First-principles data

| Compound | Symmetry | Case | Functional | Result |
|---|---|---|---|---|
| BaHgKSb | P4/nmm | - | r2SCAN | median energy of the optical transitions 2.170 eV; energy relative to the F-43m order 16.16 meV/atom |
| gurimite (Ba$_{3}$O$_{8}$V$_{2}$) | - | under uniaxial strain of -1% in the [1-100] direction | PBEsol | median energy of the optical transitions 7.437 eV; energy relative to the unstrained cell 0.475 meV/atom; uniaxial stress, positive in tension -0.811 GPa |
| HfV2WO10 | P4 | at 5 GPa | r2SCAN | median energy of the optical transitions 5.769 eV |
| InSbSeTe$_{2}$ | R3m | - | rev-vdW-DF2 | median energy of the optical transitions 1.642 eV |
| P$_{3}$Sb | R3 | - | r2SCAN | median energy of the optical transitions 2.539 eV |
| CoPS | Pmn2$_{1}$ | - | PBEsol | median energy of the optical transitions 2.997 eV; energy relative to the Pca21 structure 15.23 meV/atom |
| GaHNaP | P6$_{3}$mc | - | r2SCAN | median energy of the optical transitions 5.048 eV |
| C$_{3}$LuN$_{6}$Y | Cm | at the lattice parameters of YScC$_{3}$N$_{6}$ | PBEsol | median energy of the optical transitions 6.625 eV |